{"compound": "AlCl6InV", "space_group": "P-31c, trigonal", "method": "r²SCAN+U+rVV10", "net moment [μB per atom]": 0.00}
{"compound": "CaY2MoO6", "space_group": "P1", "method": "r²SCAN+U", "net moment [μB per atom]": 0.00}
{"compound": "Sr3Co3N5", "space_group": "P-1", "method": "r²SCAN", "net moment [μB per atom]": 0.00}
{"compound": "Cl7Pu2Rb", "space_group": "Cmmm, orthorhombic", "method": "r²SCAN+rVV10", "net moment [μB per atom]": 0.00}